Computed values

Crystal; Case; Theory; Remark; Result
amorphous InGaZnO4; In atom (bonded to 5 O at 2.06 to 2.22 Å), defect-free, quenched sample 2; LAK on r2SCAN geometries; "such values missed their lab check, which had only other elements; a learned potential made the glass"; ¹¹⁵In NQCC (C_Q) -161 MHz
amorphous In2O3; In atom (bonded to 6 O at 2.09 to 2.29 Å), defect-free, quenched sample 3; r²SCAN; "such values missed their lab check, which had only other elements; a learned potential made the glass"; "¹¹⁵In NQCC (C_Q) -268 MHz; quadrupolar asymmetry parameter ηQ 0.50"
amorphous ternary oxide containing indium and gallium in a mole ratio of 1 to 1; In atom (bonded to 6 O at 2.05 to 2.54 Å), defect-free, melt-quenched sample 1; r2SCAN with semicore states; "such values missed their lab check, which had only other elements; a learned potential made the glass"; ¹¹⁵In NQCC (C_Q) 324 MHz
amorphous InGaZnO_x (In/Ga/Zn molar ratio 4/2/3); In atom (bonded to 6 O at 2.11 to 2.34 Å), defect-free, melt-quenched sample 3; r2SCAN with semicore states; "such values missed their lab check, which had only other elements; a learned potential made the glass"; ¹¹⁵In NQCC (C_Q) -255 MHz
amorphous InGaZnO_x (In/Ga/Zn molar ratio 3/1/1); "In atom (bonded to 6 O; to 5 O without the defect; 2.61 Å from the defect) at interstitial H (charge +1; as a hydroxyl; nearest metals In at 2.6 Å, In at 2.6 Å, In at 3.0 Å, Ga at 3.2 Å and In at 3.8 Å)"; LAK on r2SCAN geometries; "such values missed their lab check, which had only other elements; a learned potential made the glass; the sign means little, as η is near 1"; ¹¹⁵In NQCC (C_Q) 292 MHz
amorphous InGaZnO_x (In/Ga/Zn molar ratio 1/1/2); In atom (bonded to 4 O at 2.04 to 2.13 Å), defect-free, melt-quenched sample 1; HSE06 on r2SCAN geometries; "such values missed their lab check, which had only other elements; a learned potential made the glass"; ¹¹⁵In NQCC (C_Q) -288 MHz
amorphous InGaZnO_x (In/Ga/Zn molar ratio 1/2/1); "In atom (neighbours O at 2.04, 2.13, 2.25 and 2.40 Å; H at 1.78 Å; nearest metal Ga at 3.05 Å; 1.78 Å from the defect) at interstitial H (charge -1; as H on metal; nearest metals In at 1.8 Å, In at 2.6 Å, In at 3.2 Å, In at 3.4 Å and Ga at 3.4 Å)"; LAK on r2SCAN geometries; "such values missed their lab check, which had only other elements; a learned potential made the glass; usually not the lowest form at this charge"; "¹¹⁵In NQCC (C_Q) -318 MHz; quadrupolar asymmetry parameter ηQ 0.48"
amorphous In-Zn oxide (In:Zn = 1:1); "In atom (bonded to 5 O; 3.90 Å from the defect) at an O vacancy (charge +2; the missing O was bonded to 1 In and 3 Zn; nearest metals Zn at 2.3 Å, Zn at 2.3 Å, Zn at 2.5 Å, In at 2.5 Å and Zn at 3.0 Å)"; LAK on r2SCAN geometries; "such values missed their lab check, which had only other elements; a learned potential made the glass"; ¹¹⁵In NQCC (C_Q) 119 MHz
amorphous InGaZnO_x (In/Ga/Zn molar ratio 3/1/2); In atom (bonded to 5 O at 2.04 to 2.26 Å), defect-free, melt-quenched sample 4; LAK on r2SCAN geometries; "such values missed their lab check, which had only other elements; a learned potential made the glass; the sign means little, as η is near 1"; ¹¹⁵In NQCC (C_Q) 224 MHz
amorphous ternary oxide containing indium and zinc in a mole ratio of 5 to 1; "In atom (with a share of the trapped electrons; neighbours O at 2.16, 2.18, 2.26, 2.33 and 2.62 Å; nearest metal In at 2.76 Å; 2.53 Å from the defect) at interstitial H (charge -1; as a hydroxyl; nearest metals In at 2.5 Å, In at 2.6 Å, In at 2.6 Å, In at 2.7 Å and In at 3.0 Å)"; HSE06 on r2SCAN geometries; "such values missed their lab check, which had only other elements; a learned potential made the glass; it may ionize in a larger cell; metals trap two of the electrons, and in HSE06 such forms are almost never as stable as charge +1; includes a lasting rearrangement of the glass"; "¹¹⁵In NQCC (C_Q) -331 MHz; quadrupolar asymmetry parameter ηQ 0.37"
amorphous InGaZnO_x (In/Ga/Zn molar ratio 5/1/6); "In atom (bonded to 5 O; 2.61 Å from the defect) at an O vacancy holding one H (charge -1; as H on metal; the missing O was bonded to 2 In and 2 Zn; nearest metals In at 1.6 Å, In at 1.9 Å, In at 2.5 Å, Zn at 2.5 Å and Zn at 2.8 Å)"; LAK on r2SCAN geometries; "such values missed their lab check, which had only other elements; a learned potential made the glass; it may ionize in a larger cell; metals trap two of the electrons, and in HSE06 such forms are almost never as stable as charge +1; includes a lasting rearrangement of the glass"; ¹¹⁵In NQCC (C_Q) -160 MHz
amorphous InGaZnO_x (In/Ga/Zn molar ratio 4/1/1); "In atom (bonded to 5 O; 3.81 Å from the defect) at interstitial H (charge -1; as H on metal; nearest metals Zn at 1.7 Å, In at 2.1 Å, Ga at 2.2 Å, In at 3.2 Å and In at 3.7 Å)"; HSE06 on r2SCAN geometries; "such values missed their lab check, which had only other elements; a learned potential made the glass; usually not the lowest form at this charge; includes a lasting rearrangement of the glass"; ¹¹⁵In NQCC (C_Q) -411 MHz
amorphous ternary oxide containing indium and gallium in a mole ratio of 3 to 1; In atom (bonded to 6 O at 2.03 to 2.56 Å), defect-free, melt-quenched sample 2; LAK on r2SCAN geometries; "such values missed their lab check, which had only other elements; a learned potential made the glass"; ¹¹⁵In NQCC (C_Q) -205 MHz
amorphous InGaZnO_x (In/Ga/Zn molar ratio 3/2/1); "In atom (bonded to 5 O; to 4 O without the defect; 3.53 Å from the defect) at interstitial H (charge -1; as H on metal; nearest metals Ga at 1.6 Å, In at 2.5 Å, In at 2.7 Å, Ga at 3.2 Å and Ga at 3.3 Å)"; HSE06 on r2SCAN geometries; "such values missed their lab check, which had only other elements; a learned potential made the glass; usually not the lowest form at this charge; includes a lasting rearrangement of the glass"; ¹¹⁵In NQCC (C_Q) 439 MHz
amorphous InGaZnO_x (In/Ga/Zn molar ratio 10/1/1); In atom (bonded to 6 O at 2.10 to 2.27 Å), defect-free, melt-quenched sample 4; LAK on r2SCAN geometries; "such values missed their lab check, which had only other elements; a learned potential made the glass"; ¹¹⁵In NQCC (C_Q) 139 MHz
amorphous InGaZnO_x (In/Ga/Zn molar ratio 2/1/1); In atom (bonded to 6 O at 2.10 to 2.34 Å), defect-free, melt-quenched sample 2; HSE06 on r2SCAN geometries; "such values missed their lab check, which had only other elements; a learned potential made the glass"; ¹¹⁵In NQCC (C_Q) -109 MHz